Computed values

Sc2InN3 in Immm, neutral Sc-site vacancy (VSc), periodic cell with 30 atoms
functional: LDA
remark: doubtful
total spin magnetic moment of the cell: 0.443 μ_B
max. atomic spin moment m_s: 0.058 μ_B

CrMo3C2N2 in P-6m2, (11-20)-oriented surface, 5.6 Å thick film
functional: r2SCAN
remark: doubtful
D(E) averaged from about 0.2 eV below to about 0.2 eV above E_F: 0.734 states/eV per atom